First-principles data

formula, space group, system, functional, remark, result, experimental value
CrMnAl2, P4mm, "(110) surface, 10.2 Å film", HSEsol, -, work function 4.71 eV, -
monoclinic GaAl5P3As3, #6, "neutral vacant As site (site 1 of 3), supercell of 24 atoms", PBEsol+D3(BJ), doubtful, calculated widest gap near the Fermi level 0.561 eV, -
chalcopyrite CuInS2, I-42d, "Hf substituting for In, 1 in 8", r²SCAN, -, calculated widest gap near the Fermi level 0.566 eV; calculated gap between filled and empty levels 0.000 eV, "undoped CuInS2 (chalcopyrite, I-42d): band gap = 1.53 eV"
CuSnBiSe3, P21/m, -, RS-DDH, -, calculated widest gap near the Fermi level 0.855 eV; calculated gap between filled and empty levels 0.855 eV, -
orthorhombic PtSi, Pnma, "Nb substituting for Si, 1 in 16", HSE06, -, density of states within about 0.4 eV of the Fermi level 0.204 states/eV per atom, -
HP3-silicon(IV) sulfide, -, "substitutional Pd on the Si site, substituted fraction x = 1/8", LDA, -, net spin moment of the cell 1.998 μB; largest spin moment on one atom 0.527 μB, -
monoclinic magnesium metavanadate (MgV2O6), #15, "(001) facet, 5.4 Å thick", r²SCAN, -, mean distance to the nearest neighbour 1.714 Å; distance between the film's outermost nuclei 5.584 Å; shortest distance between two atoms 1.585 Å, -
tetragonal barium iron arsenide (101), -, 7.5 Å thick, PBEsol, -, magnetic moment 0.63 μB/atom, -
monoclinic Pt3SeS5, #8, "free-standing 2D crystal, 1 ML", r²SCAN+rVV10, doubtful, electron affinity 4.39 eV, -
orthorhombic Mg2La3Au3Sn (010), #38, 13.1 Å thick, PBEsol, -, surface energy 1.18 J/m2, -
tetragonal WPt6Au, #123, "substitutional Cu on the Au site, substituted fraction x = 1/4", SevenNet-0 (machine-learned potential), -, substitution energy -0.43 eV, -
orthorhombic Sr2CuZn7, #21, "substitutional Li on the Zn site (site 4 of 5), substituted fraction x = 1/21", r²SCAN, -, density of states within about 0.4 eV of the Fermi level 0.492 states/eV per atom, -
ZrNb4Mn5, P4/mmm, "(110) surface, 6.5 Å film", HSE06, doubtful, work function 4.23 eV, -
Ga7P2As3Sb2, P1, -, HSE06, -, calculated widest gap near the Fermi level 0.955 eV; calculated gap between filled and empty levels 0.955 eV, -
Fe, Fm-3m, "(001) surface, 10.2 Å film", PBEsol, -, surface energy 3.08 J/m2, "Fe (bcc, Im-3m): mean surface energy = 2.1 J/m²"
tetragonal MnIr7, #139, "substitutional vanadium on the Mn site, substituted fraction x = 1/4", SevenNet-l3i5 (machine-learned potential), -, substitution energy -1.41 eV, -